formula & symmetry & method & result \\
\hline
HfZn3 & P63/mmc & r2SCAN meta-GGA & calculated E$_{gap}$ 0.00 eV \\
Cr$_{4}$Mo$_{5}$V & P4/mmm, #123 & r2SCAN meta-GGA & product of resistivity and electron mean free path along the least favourable axis 11.8 ×10⁻¹⁶ Ω m²; transport spin polarisation -31 % \\
Sc$_{5}$TeSe$_{5}$ & C2/m, #12 & r2SCAN meta-GGA & average volume of scandium atoms by Bader partitioning 11.4 Å3; average volume of tellurium atoms by Bader partitioning 34.5 Å3; average volume of selenium atoms by Bader partitioning 32.1 Å3 \\
Al$_{3}$NiZr & Pnma, #62 & r2SCAN meta-GGA & mean net atomic charge of Zr from Bader analysis 1.20 e; mean net atomic charge of Ni from Bader analysis -3.95 e; mean net atomic charge of Al from Bader analysis 0.92 e \\
SrSnO3 & P21/m & r2SCAN meta-GGA & B$_{0}$ 64 GPa \\
beta-V2O5 & P21/m & r2SCAN+rVV10 & in-plane electron effective mass 0.79 m_0; electron DOS effective mass 2.6 m_0; effective density of states in the conduction band at 300 K 1.1e+20 cm⁻³; splitting between the lowest and second-lowest conduction bands 0.07 eV; hole effective mass m$_{p}$* 3.6 m_0; hole eff. mass (in-plane) 3.3 m_0 \\
PuAgRbS$_{3}$ & Cmcm, #63 & r2SCAN+rVV10 & ΔE$_{f}$ -1.42 eV per atom \\
FeZnAg$_{2}$O$_{4}$ & P2/m, #10 & r2SCAN+U & μ_0M_s 0.49 T; spin polarization at the Fermi level 56 % \\